First-principles data

RPBE gives GaN (F-43m) (in tension along [100], other stresses relaxed) a true stress in tension at 1% strain of 1.63 GPa, a true stress in tension at 2.5% strain of 4.23 GPa, a true stress in tension at 5% strain of 8.89 GPa, a true stress in tension at 7.5% strain of 13.9 GPa, a true stress in tension at 10% strain of 19.1 GPa and a true stress in tension at 12.5% strain of 24.5 GPa.

r2SCAN gives polar orthorhombic (Pca21) Hf0.5Zr0.5O2 with Y on 6.25% of the cation sites and Cl on 3.12% of the anion sites (stress-free, one quasi-random Hf15Zr15Y2O62Cl2 cell, single domain, axis 1 the long one and 3 along the polarization as counted from fluorite) (remark: not checked against measurements) a piezoelectric coefficient d33 of -2.3 pm/V, a piezoelectric coefficient d31 of -4.1 pm/V, a piezoelectric coefficient d32 of -2.8 pm/V, a piezoelectric coefficient d15 of -3.7 pm/V, a piezoelectric coefficient d24 of 6.7 pm/V and a thin-film piezoelectric coefficient d33,f along c, substrate-clamped of -4.26 pm/V.

r2SCAN predicts that an H-decorated O vacancy near the Al2O3 interface on the Ga-terminated GaAs(001) surface (0.1 Å into the amorphous Al2O3 from interface 1, the upper cation-terminated (001) face of GaAs against Al2O3) (remark: one site in one model; includes a wider rearrangement of the stack; a lower structure may be missing; its depth differs with its charge; not checked against measurements) has a binding energy relative to an isolated H atom (positive if bound) with the Fermi level at the valence band maximum of GaAs of 2.49 eV and a BE w.r.t. free H atom (positive = bound, midgap E_F in GaAs) of 2.06 eV.

r2SCAN predicts that an O atom (bonded to 3 Ga; 2.96 Å from the defect) at interstitial H (charge -1; as a hydroxyl; nearest metals Ga at 2.4 Å, Ga at 2.4 Å, Ga at 2.6 Å, Ga at 2.9 Å and Ga at 3.0 Å) in a-GaZnO (Ga:Zn = 2:1) (remark: such values missed their lab check; a learned potential made the glass; metals trap two of the electrons; includes a lasting rearrangement of the glass) has a nuclear quadrupole coupling constant C_Q of ¹⁷O of 4.42 MHz and an electric field gradient asymmetry parameter of 0.51.

RPBE predicts that Mn substituting for Al at the coincidence interface of Al3Sc(111) with Ti-terminated TiN(111) (one solute atom per 0.87 nm², matched at 1:4 surface cells, rotated by 0°, TiN strained by -3.4% and -3.4%) (remark: the same calculation in r2SCAN missed its lab check; an idealized interface, with no sites tried inside the TiN; the conductor would break within itself first) has a Δ(2γ_int) per solute atom in the Rice-Wang model, solute on the Al3Sc fracture surface (negative = embrittling) of 0.15 eV.

r2SCAN predicts that an extra Ru atom in amorphous GeO2 (charge 0, mean over cells) (remark: not checked against measurements; a learned potential made the glass; an electronic state is unsure; a lower path may be missing) has a barrier for 10 Å migration out of its deepest site of 2.44 eV.

RPBE//rev-vdW-DF2 predicts that the reaction H2* + Cl* → HCl* + H* on Ir(111) precovered with 7.8 Cl per nm² (1.03 nm² cell) (remark: not checked against measurements; the search may have missed a lower arrangement of the layer) has a ΔE_rxn (species adsorbed separately) of -0.69 eV.

harmonic transition-state theory on r2SCAN+rVV10//rev-vdW-DF2 predicts that the reaction HCOOH* → HCO* + OH* on Ru(10-15) precovered with 1.8 PhEt per nm² (1.69 nm² cell, PhEt: ethylbenzene) (remark: the same calculation in rev-vdW-DF2 missed its lab check on clean surfaces' barriers; any barrier to entering the layer is left out) has a log10 of the unblocked reaction probability per gas-surface encounter at 300 °C (no blocking by the layer) of 0.0.